First-principles data

- Zr3Ta2BeSi3 in P63/mcm, No. 193, ISPIN = 1: DFT-r2SCAN formation energy -0.69 eV per atom
- TbRh2Pd2Cd3 in Pn-3m, No. 224: DFT-r2SCAN (remark: 4f moments left out) magnetic moment 0.00 μB per atom
- TlOBr in Pmmn, No. 59: vdW-DF3-opt2 density 7.15 g/cm³, energy above competing phases -4 meV/atom
- NiFe2VO6 in C2, No. 5: DFT-r2SCAN largest atomic moment 3.75 μB, magnetisation 0.00 T, lead of parallel spins over the best other order -160 meV per magnetic atom
- tetragonal double perovskite Sr2ZnWO6: r2SCANh computed least direct gap 4.56 eV, density 6.97 g/cm³, energy above competing phases -13 meV/atom
- hexagonal YFeO3 in P63/mmc, No. 194: DFT-PBE magnetic moment 0.00 μB per atom
- CoPa2O6 in Pbcn, No. 60: r2SCAN+U largest atomic moment 2.59 μB, magnetisation 0.00 T, lead of parallel spins over the best other order -3 meV per magnetic atom
- Rb3CrMn2As3 in Cmme, No. 67: r2SCAN+rVV10 computed band gap 0.00 eV